optPBE-vdW predicts that zinc-blende boron phosphide (F-43m) (+1% uniaxial strain parallel to [110]) has a strain energy per atom of 1.304 meV per atom and a tension-positive uniaxial stress of 3.600 GPa. PET-OMAD-S (machine-learned potential) predicts that 15R-zinc sulfide (R3m) ([1-100] axis strained by -4.5%, remaining dimensions unchanged) has a strain energy per atom of 16.03 meV per atom and a tension-positive uniaxial stress of -5.975 GPa. SevenNet-0+D3(BJ) (machine-learned potential) gives monoclinic BaMgB₂O₅ (C2) ((100) biaxial strain, ε = -0.5%) a strain energy per atom of 0.209 meV per atom and a direction-averaged in-plane stress σip (positive for tension) of -0.510 GPa. r2SCAN gives rock-salt tin telluride ([110] axis strained by +3%, remaining dimensions unchanged) a strain energy per atom of 7.135 meV per atom and a tension-positive uniaxial stress of 2.285 GPa.